Cs2TeCl4I2 [I4/mmm], (101) surface, 6.3 Å film by HSE06 → calculated direct band gap 3.006 eV